Calculated properties

Si(001)-2×1 surface without adsorbates, band of the bend of SiH bonded to three Si (2 modes per cell) at the reacting site after the step SiH2Cl2(g) → SiHCl2* + H* (at the two atoms of one dimer (bare Si and bare Si)), 2.4 nm² cell by rev-vdW-DF2 (remark: the product may have lower forms) → harmonic vibrational frequency (intensity-weighted average) 591 1/cm